We ran r2SCAN+D3(BJ)-ATM on the Bi$_{\mathrm{Se}}$ defect (4-fold site) in CaY$_{2}$Se$_{4}$ (calcium yttrium selenide) in P2/m (1-in-16 replacement) and found that its total magnetic moment per cell is 1 μ_B and its maximum local spin moment is 0.413 μ_B. We ran AM05 on intermetallic Au$_{3}$GaSn in P2$_{1}$/m and found that its density of states within about 0.2 eV of the Fermi energy is 0.347 states/eV per atom. When a neutral C vacancy in Y4CNO2 in I4/mmm (32-atom cell) is calculated with SOGGA, the density of states within about 0.4 eV of the Fermi energy is 0.236 states/eV per atom. When the (110) intermetallic Ir$_{4}$Ni$_{5}$ surface in I4/mmm (t$_{film}$ = 5.5 Å) is calculated with HSE03, the density of states within about 0.2 eV of the Fermi energy is 1.248 states/eV per atom. When the Mo$_{\mathrm{Nb}}$ defect in Nb$_{2}$GaC MAX phase (1-in-16 replacement) is calculated with r2SCAN meta-GGA, the density of states within about 0.4 eV of the Fermi energy is 0.392 states/eV per atom. When the As$_{\mathrm{S}}$ defect (site 1 of 2) in Pb$_{2}$SSe in Pmmm (1-in-6 replacement) is calculated with r2SCAN meta-GGA, the unit-cell edge length a is 4.266 Å, the cell parameter along the b axis is 6.081 Å, the c-axis lattice parameter is 12.94 Å, the doped-site bond distance d$_{avg}$, averaged over the 6 nearest neighbours is 2.988 Å and the relative change in mean atomic volume is -0.344 %. We ran HSE06 hybrid DFT on intermetallic La$_{4}$CoBi$_{2}$ in Cmmm and found that its incompressibility is 45 GPa. We ran HSE06 hybrid DFT on a (11$\bar{2}$0)-oriented surface of Pd$_{3}$Ge$_{4}$ (palladium germanide) in R$\bar{3}$m (t$_{film}$ = 5.9 Å) and found that its calculated energy gap is 0.00 eV. When the (100) Ag$_{3}$SiTe$_{4}$ surface in I$\bar{4}$2m (t$_{film}$ = 12.3 Å) is calculated with HSE06 hybrid DFT, the CBM depth below vacuum is 4.44 eV. When a neutral bismuth-on-aluminum antisite (site 2 of 2) in LaBiAl$_{2}$O$_{6}$ in R3 (40-site supercell) is calculated with WC, the calculated largest energy gap near the Fermi level is 1.680 eV and the calculated gap between the highest occupied and lowest unoccupied levels is 1.680 eV. When Hf$_{4}$TiN$_{5}$ (hafnium titanium nitride) in I4/m is calculated with r2SCAN+SOC, the density of states within about 0.2 eV of the Fermi energy is 0.357 states/eV per atom. When the (100) intermetallic Mn$_{2}$Fe$_{5}$Co surface in I4mm (t$_{film}$ = 9.8 Å) is calculated with HSE06 hybrid DFT (remark: doubtful: it includes the strain energy of another functional's geometry), the specific surface energy is 1.71 J/m².